DFT results

[PBEsol] Y4Ti4Si3Ge (I4mm) (remark: without LO-TO splitting): highest optical phonon frequency at Γ = 312 1/cm